First-principles data

1. diamond cubic Si, Zn-Zn pair (Zn_Si–Zn_Si), charge -1, spin 1/2, about C2h symmetry, nucleus: Si with 4 Si at 2.35 to 2.36 Å, 3.81 Å from the atom with the most spin, mean of 4 alike: r2SCAN on HSE06 geometries (remark: probably depends on the cell's size; the isotropic part lacks core polarization) ²⁹Si isotropic hyperfine coupling constant -7.02 MHz, anisotropic part b of the silicon-29 hyperfine interaction (where A∥ = a + 2b) -2.50 MHz